Computed values

| Compound | Space group | Method | Remark | ΔE$_{mix}$ vs. I-4 Hg$_{2}$SnGeAs$_{4}$ and I-4 Hg$_{2}$SnGeP$_{4}$ [meV per atom] |
|---|---|---|---|---|
| monoclinic Hg$_{2}$SnGeAs$_{2}$P$_{2}$ | C2 | AM05 | doubtful: it includes the strain energy of another functional's geometry | 3.670 |